Computed values

Task: estimate the RPBE ΔSCF on r²SCAN+rVV10 geometries result for a C atom (bonded to 3 H and C; C-C 1.50 Å) of intact adsorbed acetylacetone (enol) on clean Ir(111) (coverage 0.98 per nm²) (remark: its lab check passed, but had no case like this).
Answer: binding energy of the C 1s photoemission line (zero at the Fermi level, calibrated using one measured line) 284.39 eV

Q: What does PBEsol ΔSCF on r²SCAN+rVV10 geometries give for a C atom (in CHNO; bonded to O and N, and to O of the surface) of reacted HNCO (turned into CH2NO2 (with OH from the slab, on Si)) on α-cristobalite SiO2(101) slab with single (Q3) silanols at a coverage of 4.9 nm⁻² (coverage 0.61 per nm²) (remark: its lab check passed, but had no case like this; other products may be lower)?
A: The C 1s core-level binding energy (CLBE, from the surface's pre-adsorption vacuum level, aligned to one measured peak) is 295.32 eV.

Task: estimate the r²SCAN ΔSCF on r²SCAN+rVV10 geometries result for a C atom (bonded to 3 H and N; one of 8 alike) of intact adsorbed Zr(NMe2)4 on clean Ru(0001) (coverage 0.99 per nm²) (remark: its lab check passed, but had no case like this).
Answer: binding energy of the C 1s photoemission line (zero at the Fermi level, calibrated using one measured line) 285.48 eV

Q: What does PBEsol ΔSCF on r²SCAN+rVV10 geometries give for a C atom (in C2H5S; bonded to 3 H and C) of the adsorbed product of the step OH* + EtSH → SEt* + H2O on hydroxylated (010) surface of β-Ga2O3 with OH densities of 5.8 nm⁻² (terminal) and 5.8 nm⁻² (bridging) (coverage 0.73 per nm²) (remark: its lab check passed, but had no case like this; the product may have lower forms)?
A: The C 1s core-level binding energy (CLBE, from the surface's pre-adsorption vacuum level, aligned to one measured peak) is 289.76 eV.